Computed values

| Crystal | Symmetry | Case | Method | Remark | Result |
|---|---|---|---|---|---|
| cubic BAs | F-43m, cubic | interstitial magnesium (Mgᵢ) diffusion, path: the lowest for long-range travel, charge +2 | PBEsol | not checked against measurements | lowest principal value of the saddle's elastic dipole less the ground state's orientation average (positive if it expands the crystal) -5.7 eV; middle principal value of the saddle's elastic dipole less the ground state's orientation average (positive if it expands the crystal) 7.8 eV; highest principal value of the saddle's elastic dipole less the ground state's orientation average (positive if it expands the crystal) 7.8 eV |
| H₂O adsorbed at the bare (0001) face of β-Si₃N₄ | - | coverage 0.67 per nm², reacted: split into OH (on Si) and H (on N), 1 O-H bond opened | rev-vdW-DF2//r²SCAN+rVV10 | not checked against measurements; the surface is metastable, as it has a lower form; other products may be lower | reactive adsorption energy from the gas (negative if exothermic) -3.82 eV |